| compound | symmetry | system | method | EA [eV] |
|---|---|---|---|---|
| LaY3S6(0 1 0) surface | P2_1/m | 4.0 Å thick film | SG4 | 3.37 |
| CsAuTe | - | (001) film, about 14 Å thick, with K for the outermost Cs | r²SCAN | 2.59 |
| YFeF6 | - | Co-for-Fe substitution (Co_{Fe}) in a sheet, with 25% cobalt | GGA-PBEsol | 7.48 |
| CsSrBr3 | R-3 | (10-11) surface, 13.4 Å film | GGA-PBEsol | 1.87 |
| Pb3CdS4(1 0 0) surface | Imm2 | 10.1 Å thick film | HSE12+SOC | 4.05 |
| MgCu2GeSe4(1 0 0) surface | I-42m | 5.7 Å thick film | GGA-PBEsol | 3.67 |
| L-Mg2NF(1 1 0) surface | - | 4.4 Å thick film | HSEsol | 3.74 |
| MgZn3Te4(11-20) surface | P3m1 | 10.8 Å thick film | r2SCAN+rVV10 | 3.23 |
| MgCdZn2Te4 | R3m | (11-20) surface, 4.4 Å film | HSE | 2.87 |
| InAlPAs(0 1 0) surface | Cm | 4.1 Å thick film | WC | 3.55 |
| Ba2TlPCl2(11-20) surface | P-6m2 | 6.6 Å thick film | PBE0@PBE | 1.92 |
| 2H-CuAlO2(10-10) surface | - | 7.4 Å thick film | r²SCAN | 3.10 |
| In3AlN3P(11-20) surface | P3m1 | 7.1 Å thick film | GGA-PBEsol | 4.49 |
| K2Mg2Si2O7(10-10) surface | P-31m | 4.4 Å thick film | r2SCAN+rVV10 | 0.91 |
| RbLi2F3(1 0 0) surface | I4/mmm | 5.8 Å thick film | HSE | 0.82 |
| BaIn2Te4(1 0 0) surface | I422 | 8.5 Å thick film | GGA-PBEsol | 4.02 |